When the reaction IiPr → C9H15N2* + H* (by C-H scission, with the H going to the surface's N; IiPr = 1,3-diisopropylimidazol-2-ylidene) on bare TiN(100) slab (1.16 nm² slab cell, gas phase at 10 Pa) is calculated with transition-state theory on rev-vdW-DF2//r2SCAN+rVV10 (remark: this method missed its lab check on sticking probabilities; crowded by its periodic images; with estimated vibrations), the log10 of the rate constant from the adsorbed state in s⁻¹ at 250 °C is 3.0.
When the reaction [C4H7O]* + MoO2Cl2 → Cl* + [C4H7O]MoO2Cl* at a full inhibitor layer of butanal (bound by butanal → C4H7O* + ½ H2; 4.0 per nm²) on bare W(110) (1.48 nm² cell, gas at 10 Pa) is calculated with transition-state theory on optB88-vdW//r2SCAN+rVV10 (remark: not checked against measurements; a higher saddle may lie on the way; with estimated vibrations), the log10 of the rate constant from the adsorbed state in s⁻¹ at 400 °C is 4.3.
When the reaction O-H* + Ru(PhEt)(Et-chd) → O-Ru(PhEt)(Et-chd·H)* (Ru(PhEt)(Et-chd) = (1-ethyl-1,4-cyclohexadiene)(ethylbenzene)ruthenium) on hydroxylated monoclinic ZrO2 (-111) surface with a bridging OH density of 4.5 nm⁻² (1.33 nm² slab cell, gas phase at 10 Pa) is calculated with transition-state theory on optB88-vdW//r2SCAN+rVV10 (remark: r2SCAN+rVV10 missed its lab check on sticking probabilities; a lower path may exist; with estimated vibrations), the log10 of the rate constant from the adsorbed state in s⁻¹ at 250 °C is 0.5.
We ran transition-state theory on HSE06-D3(BJ)//r2SCAN+rVV10 on the reaction O-H* + MoF6 → O-MoF5* + HF at a full inhibitor layer of butylphosphonic acid (bound by BuPO3H2 + OH* → PC4H10O3* + H2O; 5.4 per nm²) on amorphous Al2O3 with 7.2×10¹⁴ OH/cm² (1.11 nm² slab cell, gas phase at 10 Pa) (remark: not checked against measurements; from a constrained structure, not a true saddle; one patch of a glass that a learned potential made; the reference layer relaxed to a lower form; the slab has a lower form; with estimated vibrations) and found that its log10 of the rate constant from the adsorbed state in s⁻¹ at 400 °C is -30.0.
When the reaction Ru(chd)(CO)3 → RuC9H8O3(NH2)* (in which the surface's Si-N bond parts, with what it took from the surface in brackets; Ru(chd)(CO)3 = tricarbonyl(1,3-cyclohexadiene)ruthenium) at a full inhibitor layer of acetylacetone (enol) (bound by Hacac + NH2* → C5H7O2* + NH3; 3.4 per nm²), less one molecule per cell, on amorphous Si3N4 with 4.3 NH2 and 4.3 NH per nm² (1.16 nm² cell, gas at 10 Pa) is calculated with transition-state theory on ωB97M-V//r2SCAN+rVV10 (remark: not checked against measurements; a lower path may exist; its edge-sharing tetrahedra may be unusually reactive; one patch of a glass that a learned potential made; the slab has a lower form; with estimated vibrations), the log10 of the rate constant from the adsorbed state in s⁻¹ at 250 °C is -6.8.
We ran transition-state theory on HSE06-D3(BJ)//r2SCAN+rVV10 on the reaction [C5H7O2]* + Ru(EtCp)2 → EtCp* + [C5H7O2]Ru(EtCp)* (Ru(EtCp)2 = bis(ethylcyclopentadienyl)ruthenium) at a full inhibitor layer of acetylacetone (enol) (bound by Hacac + OH* → C5H7O2* + H2O; 3.1 per nm²) on amorphous Ta2O5 with 4.7×10¹⁴ OH/cm² (1.27 nm² slab cell, gas phase at 10 Pa) (remark: not checked against measurements; a higher saddle may lie on the way; crowded by its periodic images; from a constrained structure, not a true saddle; one patch of a glass that a learned potential made; the constraint may raise the top; the slab has a lower form; with estimated vibrations) and found that its log10 of the rate constant from the adsorbed state in s⁻¹ at 250 °C is -32.3.
When the reaction O-H* + HfCl4 → O-HfCl3* + HCl at a full inhibitor layer of aniline (bound by aniline → C6H6N* + H*; 1.4 per nm²), less one molecule per cell, on a-SiO2 in the dried state (surface concentration of free OH: 1.4/nm²) with Si sites that are strained and exposed (1.45 nm² slab cell, gas phase at 10 Pa) is calculated with transition-state theory on rev-vdW-DF2//r2SCAN+rVV10 (remark: not checked against measurements; one patch of a glass that a learned potential made; the slab has a lower form; with estimated vibrations), the log10 of the rate constant from the adsorbed state in s⁻¹ at 250 °C is 2.5.
We ran transition-state theory on optB88-vdW//r2SCAN+rVV10 on the reaction [C6H17N2Si]* + Hf(MeCp)2Me(OMe) → Me* + [C6H17N2Si]Hf(MeCp)2(OMe)* (Hf(MeCp)2Me(OMe) = methoxo(methyl)bis(methylcyclopentadienyl)hafnium) at a full inhibitor layer of bis(dimethylamino)dimethylsilane (bound by SiMe2(NMe2)2 → SiC6H17N2* + ½ H2; 1.9 per nm²) on clean (0001) facet of Ru (1.57 nm² slab cell, gas phase at 10 Pa) (remark: not checked against measurements; an unconfirmed saddle; with estimated vibrations) and found that its log10 of the rate constant from the adsorbed state in s⁻¹ at 250 °C is -6.8.
When the reaction [C2H3O2]* + Ru(tmm)(CO)3 → [C2H3O2]Ru(tmm)(CO)2* + CO (Ru(tmm)(CO)3 = tricarbonyl(trimethylenemethane)ruthenium) at a full inhibitor layer of acetic acid (bound by AcOH + OH* → C2H3O2* + H2O; 4.1 per nm²), less one molecule per cell, on amorphous TiO2 with 4.1×10¹⁴ OH/cm² (1.46 nm² slab cell, gas phase at 10 Pa) is calculated with transition-state theory on HSE06-D3(BJ)//r2SCAN+rVV10 (remark: not checked against measurements; an unconfirmed saddle; one patch of a glass that a learned potential made; with estimated vibrations), the log10 of the rate constant from the adsorbed state in s⁻¹ at 250 °C is -7.2.
When the reaction N-H* + Hf(MeCp)2Me(OMe) → N-Hf(MeCp)2Me* + MeOH (with that N pulled off the surface, so that the unit has no bond to the surface; Hf(MeCp)2Me(OMe) = methoxo(methyl)bis(methylcyclopentadienyl)hafnium) on AlN(0001), with NH2 on three in four of the top Al atoms and NH3 on the rest (1.00 nm² cell, gas at 10 Pa) is calculated with transition-state theory on optB88-vdW//r2SCAN+rVV10 (remark: r2SCAN+rVV10 missed its lab check on sticking probabilities; a higher saddle may lie on the way; the polar slab has an unscreened field; with estimated vibrations), the log10 of the rate constant from the adsorbed state in s⁻¹ at 250 °C is -9.2.
We ran transition-state theory on rev-vdW-DF2//r2SCAN+rVV10 on the reaction EtOH → C2H5O* + H* (by C-H scission; EtOH = ethanol) on clean (111) facet of Cu (0.88 nm² slab cell, gas phase at 10 Pa) (remark: this method missed its lab check on sticking probabilities; with estimated vibrations) and found that its log10 of the rate constant from the adsorbed state in s⁻¹ at 250 °C is 1.6.
We ran transition-state theory on optB88-vdW//r2SCAN+rVV10 on the reaction O-H* + Hf(MeCp)2Me(OMe) → O-Hf(MeCp)2Me* + MeOH (Hf(MeCp)2Me(OMe) = methoxo(methyl)bis(methylcyclopentadienyl)hafnium) at a full inhibitor layer of acetylacetone (enol) (bound by Hacac + OH* → C5H7O2* + H2O; 3.3 per nm²) on amorphous HfO2 with 6.7 OH per nm² (1.19 nm² cell, gas at 10 Pa) (remark: not checked against measurements; a higher saddle may lie on the way; a lower path may exist; a spectator ligand has slipped on or left its metal; a surface atom is drawn up, over an unknown barrier; an unconfirmed saddle; one patch of a glass that a learned potential made; with estimated vibrations) and found that its log10 of the rate constant from the adsorbed state in s⁻¹ at 250 °C is -19.1.
When the reaction MoHOBr2* + H2 → MoH2Br2(OH)* on Si(100)-(2×1), with one H on each dimer atom, carrying the product of MoO2Br2 → MoOBr2(H)* + O* (with what it took from the surface in brackets) (1.18 nm² slab cell, gas phase at 10 Pa) is calculated with transition-state theory on HSE06-D3(BJ)//r2SCAN+rVV10 (remark: not checked against measurements; a higher saddle may lie on the way; with estimated vibrations), the log10 of the rate constant from the adsorbed state in s⁻¹ at 250 °C is -4.6.
When the reaction [C2H3O2]* + MoO2Cl2 → Cl* + [C2H3O2]MoO2Cl* at a full inhibitor layer of acetic acid (bound by AcOH + OH* → C2H3O2* + H2O; 5.7 per nm²) on wurtzite-structure (B4) CoO(0001) with 5.7 bridging OH per nm², standing in for the native oxide of cobalt (1.40 nm² slab cell, gas phase at 10 Pa) is calculated with transition-state theory on rev-vdW-DF2//r2SCAN+rVV10 (remark: not checked against measurements; from a constrained structure, not a true saddle; its electronic state is in doubt; this method nearly closes the oxide's gap; with estimated vibrations), the log10 of the rate constant from the adsorbed state in s⁻¹ at 400 °C is 11.5 and the log10 of the forward rate per site in s⁻¹ at 400 °C, ignoring the reverse reaction is 0.9.
We ran transition-state theory on rev-vdW-DF2//r2SCAN+rVV10 on the reaction N-H* + GeH4 → N-GeH3* + H2 on a-Si2N2O surface with 1.7 NH2 nm⁻², 3.4 OH nm⁻² and 3.4 NH nm⁻² (1.18 nm² slab cell, gas phase at 10 Pa) (remark: this method missed its lab check on sticking probabilities; its edge-sharing tetrahedra may be unusually reactive; one patch of a glass that a learned potential made; the slab has a lower form; with estimated vibrations) and found that its log10 of the rate constant from the adsorbed state in s⁻¹ at 250 °C is -5.2.
When the reaction O-[C3H9Si]* + HfCl4 → O-HfCl3* + [C3H9Si]Cl at a full inhibitor layer of (dimethylamino)trimethylsilane (bound by SiMe3(NMe2) + H* → SiC3H9* + C2H7N; 2.7 per nm²), less one molecule per cell, on amorphous WO3 with 4.1 OH per nm² (a model of tungsten's native oxide) (1.46 nm² cell, gas at 10 Pa) is calculated with transition-state theory on HSE06-D3(BJ)//r2SCAN+rVV10 (remark: not checked against measurements; one patch of a glass that a learned potential made; with estimated vibrations), the log10 of the rate constant from the adsorbed state in s⁻¹ at 250 °C is -9.3.
When the reaction O-[C3H9Si]* + HfCl4 → O-HfCl3* + [C3H9Si]Cl at a full inhibitor layer of (dimethylamino)trimethylsilane (bound by SiMe3(NMe2) + H* → SiC3H9* + C2H7N; 2.7 per nm²), less one molecule per cell, on amorphous MoO3 with 4.1 OH/nm² (model of the native oxide on Mo) (1.46 nm² slab cell, gas phase at 10 Pa) is calculated with transition-state theory on rev-vdW-DF2//r2SCAN+rVV10 (remark: not checked against measurements; one patch of a glass that a learned potential made; with estimated vibrations), the log10 of the rate constant from the adsorbed state in s⁻¹ at 250 °C is -3.3.